DFT results

With r2SCAN, we obtain for orthorhombic As1 Rh1 Sc1 (space group Pnma, No. 62) an absorption of a small sphere in water (400 to 700 nm) of 12 μm²/μm³ and an absorption of a small sphere in water (700 to 1350 nm) of 4.4 μm²/μm³.

Calculations on acetamide (C$_{2}$H$_{5}$NO) (space group R3c, No. 161) with HSE06 yield a calculated band gap of 6.6 eV.

With r2SCAN+rVV10 shifted to the HSE06 gap, we obtain for monoclinic Cs1 Rb1 S4 W1 (space group P2$_{1}$/m, No. 11) a refractive index at 589 nm (at 34° from c) of 2.29, a refractive index at 589 nm (at 13° from a) of 2.34 and a refractive index at 589 nm (along b) of 2.35.

With r2SCAN+rVV10, we obtain for triclinic C$_{13}$H$_{32}$Br$_{2}$N$_{2}$O$_{2}$ (space group P1, No. 1) an energy of formation of -0.3 eV per atom.

Calculations on tetragonal Ag2 Ru1 V1 (space group P4/nmm, No. 129) with r2SCAN yield a width of hyperbolic range of 0.00 eV and a mean interband ε2 from 800 to 2500 nm of 52.

With r2SCAN, we obtain for tetragonal Pt14 Rh1 V1 (space group P4/mmm, No. 123) a field gradient Vzz (V) of -2.23 ×10²¹ V/m², a field gradient's asymmetry (V) of 0.00, a quadrupole coupling size (V) of 2.81 MHz, a highest NQR line (V) of 0.602 MHz, a field gradient Vzz (Rh) of 1.00 ×10²¹ V/m² and a field gradient's asymmetry (Rh) of 0.00.

Calculations on monoclinic Pr1 Rb2 S4 U1 (space group P2/m, No. 10) with r2SCAN+rVV10 yield a volume of 29 Å³ per atom.

With r2SCAN+rVV10, we obtain for Th3PaSe4 (space group I4/mmm) a states at Fermi level with spin-orbit coupling of 0.85 per eV per atom.

With r2SCAN, we obtain for orthorhombic Ba1 Ge2 Ir1 (space group Cmcm, No. 63) a bulk modulus of 77 GPa.

Calculations on hexagonal Co1 Ru3 (space group P6$_{3}$/mmc, No. 194) with r2SCAN yield an energy of formation of 0.1 eV per atom.

With r2SCAN, we obtain for tetragonal Al1 La2 Pd2 (space group P4/mbm, No. 127) a plasma frequency of 3.44 eV, a rms Fermi velocity of 4.14 ×10⁵ m/s, a resistivity times mean free path of 18.3 ×10⁻¹⁶ Ω m², a lowest plasma frequency of 3.26 eV, a highest plasma frequency of 3.76 eV and a resistivity times mean free path along best axis of 16.3 ×10⁻¹⁶ Ω m².

Calculations on triclinic Mo2 Ru1 Se4 (space group P$\bar{1}$, No. 2) with r2SCAN yield a bulk modulus of 48 GPa.